Calculated properties

compound & space group & case & method & surface energy [J/m2] \\
\hline
TaCo4Al5 & P4/mmm & (110) surface, 8.0 Å film & GGA-PBEsol & 2.4 \\